Within harmonic transition-state theory on optB88-vdW//rev-vdW-DF2, Mo(111): C2H6* → 2 CH3* (remark: the same calculation in rev-vdW-DF2 missed its lab check on barriers) is found to have a log10 of the forward rate constant in s⁻¹ (200 °C) of -5.4, a log10 of the forward rate constant in s⁻¹ (300 °C) of -2.2, a log10 of the forward rate constant in s⁻¹ (400 °C) of 0.0, a log10 of the backward rate constant in s⁻¹ (300 °C, per site at unit coverages) of -5.4 and a log10 of the reaction probability per collision from the gas (300 °C) of -13.9.
Within harmonic transition-state theory on rev-vdW-DF2, H transfer from NH3* to Me-amd* to form HMe-amd* and NH2* on Ru(10-11) (HMe-amd: N,N'-dimethylacetamidine, Me-amd: N,N'-dimethylacetamidinate) (remark: this method missed its lab check on barriers; the barrier may be too low, as DFT didn't follow the whole path) is found to have a log10 of the forward rate constant in s⁻¹ (200 °C, per site at unit coverages) of 2.8, a log10 of the forward rate constant in s⁻¹ (300 °C, per site at unit coverages) of 4.2, a log10 of the forward rate constant in s⁻¹ (400 °C, per site at unit coverages) of 5.3 and a log10 of the backward rate constant in s⁻¹ (300 °C, per site at unit coverages) of 6.1.